DFT results

## aminated m-HfO2(001) with 3.8 bridging NH2/nm² and 3.8 bridging OH/nm², reaction N-H* + Hf(NMe2)4 → N-Hf(NMe2)3* + HNMe2 (Hf(NMe2)4 = tetrakis(dimethylamido)hafnium), 1.06 nm² cell
r2SCAN+rVV10 results
remark: the slab has a lower form
length of the new Hf-N bond in the product: 2.12 Å

## TiN(111), with a full layer of NH in the places of the next N, reaction N-H* + Hf(OtBu)4 → N-Hf(OtBu)3* + tBuOH (Hf(OtBu)4 = tetrakis(tert-butoxo)hafnium), 1.47 nm² cell
r2SCAN+rVV10 results
length of the new Hf-N bond in the product: 2.32 Å